Within r²SCAN with HSE06 band edges, O incorporated on the S sublattice in gudmundite (FeSSb) is found to have a transition level ε(2+/1+) measured from the VBM of 0.40 eV, a transition level ε(2+/1+) measured down from the CBM of 0.91 eV, a transition level ε(1+/0) measured from the VBM of 0.82 eV, a transition level ε(1+/0) measured down from the CBM of 0.50 eV, a transition level ε(0/1-) measured from the VBM of 1.14 eV and a transition level ε(0/1-) measured down from the CBM of 0.17 eV.

Ti on the Hf site in HfTiO4 (hafnium titanate) in P2/c, No. 13 was studied in r²SCAN with HSE06 band edges, where its transition level ε(0/1-) measured from the VBM equals 3.61 eV and its transition level ε(0/1-) measured down from the CBM equals 1.22 eV.

A S–Sn defect pair (S_As–Sn_Ga) in ZB gallium arsenide was studied in r²SCAN, where its transition level ε(2+/0) measured from the VBM equals 0.65 eV.

Li incorporated on the Mg sublattice in Al2Mg2Se5 in P-3m1, No. 164 was studied in DD-RSH-CAM (remark: further charges may be stable), where its transition level ε(0/1-) measured from the VBM equals 0.60 eV and its transition level ε(0/1-) measured down from the CBM equals 2.11 eV.

Cu on the Zn site in stannite-type copper zinc silicon sulfide was studied in DD-RSH-CAM, where its transition level ε(1+/0) measured from the VBM equals 0.21 eV, its transition level ε(1+/0) measured down from the CBM equals 2.96 eV, its transition level ε(0/1-) measured from the VBM equals 1.21 eV and its transition level ε(0/1-) measured down from the CBM equals 1.96 eV.

Within DD-RSH-CAM, a vacant O site in Ca2LaNbO6 in R3, No. 146 (Wyckoff position 9b at (0.07, 0.67, 0.28)) (remark: further charges may be stable) is found to have a transition level ε(2+/1+) measured from the VBM of 4.35 eV, a transition level ε(2+/1+) measured down from the CBM of 2.33 eV, a transition level ε(1+/0) measured from the VBM of 5.07 eV and a transition level ε(1+/0) measured down from the CBM of 1.61 eV.

Fe incorporated on the Zr sublattice in ZrOS (zirconium oxysulfide) in P2_13, No. 198 was studied in r²SCAN with HSE06 band edges, where its transition level ε(1-/2-) measured from the VBM equals 2.38 eV and its transition level ε(1-/2-) measured down from the CBM equals 1.16 eV.

A vacant Te site in Cd4Se3Te in Pmm2, No. 25 was studied in r²SCAN+rVV10 with HSE06 band edges (remark: further charges may be stable), where its transition level ε(2+/0) measured from the VBM equals 0.79 eV and its transition level ε(2+/0) measured down from the CBM equals 0.50 eV.